Computed values

r2SCAN+rVV10 gives Zn3Te2Se in Cc a formation energy from the elements of -0.62 eV per atom.

r²SCAN predicts that Cu2RhTiO6 in P-1 has an average volume per atom of 10.4 Å^3/atom.

r²SCAN predicts that Pd7Pt6Cu19 in Fm-3m has a rigidity modulus of 49 GPa.

r2SCAN+DMFT at 600 K with a fixed double counting gives Ta2NbC3 in Immm a magnetic-ion contribution to the states at the poorer edge of the DMFT gap (0 if there is no gap or a wide band sets it) of 0.00 %.

r²SCAN gives Rh5AuC4 in P-1 an average volume per atom of 12.7 Å^3/atom.

r²SCAN gives KSnN in P63mc a mass per unit volume of 4.62 g/cc and an energy of cohesion of 3.08 eV per atom.

r2SCAN+U predicts that Na2CoO3 in Cmc21 has an average volume per atom of 14.0 Å^3/atom.

r2SCAN+rVV10 gives In2Se3 in Imm2 (no spin) a calculated band-gap energy of 0.63 eV. When In2Se3 (α) is measured, the band gap is 1.35 eV.

r2SCAN+rVV10 gives Cu2ZnAs2 in P-421m a calculated band-gap energy of 0.00 eV.

r2SCAN+rVV10 predicts that AgPtSe2 in P21/m has an average volume per atom of 20.1 Å^3/atom.

r2SCAN+U gives NiGeWO6 in P-421m (remark: the magnetic order is undecided) a net magnetic moment μ of 0.22 Bohr magnetons per atom.

r2SCAN+rVV10 gives MgTaNb2S6 in P6322 (NSP calculation) a calculated band-gap energy of 0.00 eV.

r2SCAN+rVV10 predicts that MnVSe3F in Cm has a maximum on-site magnetic moment of 3.47 μB.

r2SCAN+U gives HfV4O6 in P-31m a maximum on-site magnetic moment of 2.18 μB, a saturation magnetic polarisation Js of 0.00 T and an energy advantage of parallel spin alignment over the best alternative arrangement of -477 meV per magnetic atom.

r2SCAN+rVV10 gives CrVTe4 in Pmn21 a mass per unit volume of 6.64 g/cc, an energy above the convex hull of competing phases of 23 meV per atom, an energy of cohesion of 3.56 eV per atom and a total DOS at the Fermi energy of 0.19 per eV per atom.

r²SCAN predicts that CoRhGe in Pnma has a mass per unit volume of 10.01 g/cc, an energy above the convex hull of competing phases of 130 meV per atom, an energy of cohesion of 4.92 eV per atom and a total DOS at the Fermi energy of 0.68 per eV per atom.

a learned potential, quasi-harmonic to first order, on a structure that the potential relaxed and DFT didn't gives Re3Tc5OsGe in Pm a MLIP-predicted CLTE at T = 300 K, averaged over the three axes of 5.9 ppm/K, an average linear CTE (300–1000 K, MLIP) of 6.2 ppm/K, an average Grüneisen parameter at 300 K from a machine-learning potential of 2.11 and a thermal pressure coefficient αK_T at 300 K (MLIP) of 5.76 MPa/K.

r²SCAN predicts that CoAlCrBSe6 in R3 has a formation energy from the elements of -0.54 eV per atom.

GGA-PBEsol predicts that V2Mn2C3 in R-3m has a mass per unit volume of 6.46 g/cc, an energy above the convex hull of competing phases of 62 meV per atom and a total DOS at the Fermi energy of 0.44 per eV per atom.

r²SCAN predicts that Mo3Ni2Si3 in Cmcm has a mass per unit volume of 7.82 g/cc, an energy above the convex hull of competing phases of 93 meV per atom, an energy of cohesion of 5.42 eV per atom and a total DOS at the Fermi energy of 0.59 per eV per atom.

r2SCAN+rVV10 predicts that MgSn2Sb2 in P-3m1 has a mass per unit volume of 5.86 g/cc, an energy above the convex hull of competing phases of 89 meV per atom, an energy of cohesion of 2.95 eV per atom and a total DOS at the Fermi energy of 0.21 per eV per atom.

r²SCAN predicts that Co in Im-3m has a formation energy from the elements of -0.01 eV per atom. In experiments on Co (face-centered cubic, Fm-3m), the formation enthalpy is 0.11 kcal/mol (298 K, relative to hexagonal Co).

r2SCAN+U predicts that La2W2O7 in I41/a has a net magnetic moment μ of 0.36 Bohr magnetons per atom.

r2SCAN+rVV10 predicts that InSi2Sb in P21 has an average volume per atom of 27.5 Å^3/atom.

r2SCAN+rVV10 gives Ag3ZrNbS5 in P4mm a formation energy from the elements of -0.71 eV per atom.

r2SCAN+rVV10 predicts that Cr6Se2S7 in Pca21 has a rigidity modulus of 62 GPa and a Young's modulus (Y) of 156 GPa.

r²SCAN gives BaMg2Sn in Cmcm a net magnetic moment μ of 0.00 Bohr magnetons per atom.

r²SCAN gives MoReC in P63mc a mass per unit volume of 13.68 g/cc, an energy of cohesion of 6.92 eV per atom and a total DOS at the Fermi energy of 0.735 per eV per atom.

derived from the RPA on the spins' coupling (on r2SCAN+U's orbitals) gives KBiRe2O6 in Pmn21 a RPA energy of the ferromagnetic state relative to the most stable antiparallel order of 459 meV per magnetic atom.

r2SCAN+U gives Fe3SnO5F3 in Pm a net magnetic moment μ of 0.42 Bohr magnetons per atom.

r2SCAN+rVV10 gives CuInO(AsO4) in P-1 a mass per unit volume of 5.72 g/cc, an energy above the convex hull of competing phases of 34 meV per atom and an energy of cohesion of 4.43 eV per atom.

r2SCAN+rVV10 predicts that Mo3S7 in P1 has a calculated band-gap energy of 1.13 eV.